DFT results

PtNi<sub>2</sub>Cu<sub>3</sub>(11-20) surface (P-6m2), 6.4 Å thick film; HISS (remark: doubtful); E<sub>vac</sub> − E<sub>F</sub> 4.52 eV
Sr3HfV2O9 (P-3m1), Fe substituting for V, 1 in 4; PBEsol; density of electronic states g(E) within roughly 0.4 eV on either side of the Fermi level 0.205 states/eV per atom; spin polarization P close to the Fermi level 1.24 %; total magnetic moment per cell 5.956 Bohr magnetons; max. atomic spin moment m<sub>s</sub> 3.669 Bohr magnetons